Simulation summary

Task: estimate the PET-OMat-S (machine-learned potential) result for skutterudite IrP3 [Im-3].
Answer: volume per atom 16.5 A^3/atom